Simulation summary

CrBr3, 2D sheet | DFT (PBEsol) | formation enthalpy -0.94 eV per atom